Calculated properties

compound	symmetry	system	method	electronic density of states near the Fermi level (within about 0.2 eV) [states/eV per atom]
YPtGa3	I-4m2	(100) surface, 8.1 Å film	GGA-PBEsol	0.470